DFT results

formula  symmetry  case  functional  remark  result
In-Ga-Zn oxide (amorphous, 3:1:2 metal atomic ratio)  -  O atom (bonded to 2 In and 2 Zn; 3.04 Å from the defect) at an O vacancy (charge 0; the missing O was bonded to 3 In and 1 Zn; nearest metals Zn at 1.5 Å, In at 2.0 Å, In at 2.4 Å, In at 2.7 Å and In at 3.4 Å)  r2SCAN  not checked against measurements; a learned potential made the glass; includes a lasting rearrangement of the glass; with the core hole its sign may differ  initial-state ΔBE(O 1s) vs. the O mean in the defect-free film 0.42 eV; initial-state ΔBE(O 1s) vs. the same atom without the defect 0.32 eV
gaseous LaCl2Br⁻  -  doublet, anion of: bromodichlorolanthanum  ωB97X-D3(BJ)  -  vibrational zero-point energy 0.057 eV
4H-SiC  P63mc  interstitial N, 4H polytype, charge +2, spin 1/2, about Cs symmetry, nucleus: N with 1 C at 1.27 Å and 2 Si at 1.84 Å, part of the defect and with the most spin  PBEsol on HSE06 geometries  -  isotropic part of the nitrogen-14 hyperfine tensor 10.7 MHz; axial part b of the ¹⁴N hyperfine interaction (A∥ = a_iso + 2b) 21.6 MHz; ¹⁴N nuclear quadrupole coupling constant 1.98 MHz; Voronoi spin population of the atom 0.387 electrons
monoclinic HfO2  P21/c  Nb on Hf's site, charge +1  PBEsol  -  d(Nb–O) to the closest O atom 1.93 Å; spring constant for stretching between niobium and the closest oxygen atom 10.2 eV/Å²; d(Nb–O) for the 2nd closest O atom 1.95 Å; bond-stretching force constant between niobium and its 2nd closest oxygen atom 7.6 eV/Å²; distance from Nb to each of its 3rd to 4th closest O neighbors 2.06 Å; Nb–O bond-stretching force constant k (3rd–4th closest O atoms) 4.2 eV/Å²